{"compound": "tetragonal GaAlSb2", "space_group": "I-42d", "method": "PET-MAD-S 1.6 (machine-learned potential)", "K_0 [GPa]": 50}
{"compound": "trigonal Hf3TiBi2P2", "space_group": "P3m1", "method": "DFT-PBEsol", "K_0 [GPa]": 120}
{"compound": "rhombohedral CaMgSe2", "space_group": "R3m", "method": "PET-MAD-S 1.6 (machine-learned potential)", "K_0 [GPa]": 54}
{"compound": "trigonal SrMn2Cl6", "space_group": "P-31m", "method": "DFT-HSE06", "K_0 [GPa]": 35}
{"compound": "rhombohedral BaSr2La4O9", "space_group": "R3", "method": "DFT-PBEsol", "K_0 [GPa]": 96}
{"compound": "monoclinic MnNb2O6 (manganese(II) niobate)", "space_group": "C2/m", "method": "DFT-PBEsol", "K_0 [GPa]": 114}
{"compound": "KLiGeF6", "space_group": "P312", "method": "PET-MAD-S 1.6 (machine-learned potential)", "K_0 [GPa]": 33}
{"compound": "ZrNbCO", "space_group": "P4/mmm", "method": "MACE-MPA-0 (machine-learned potential)", "K_0 [GPa]": 295}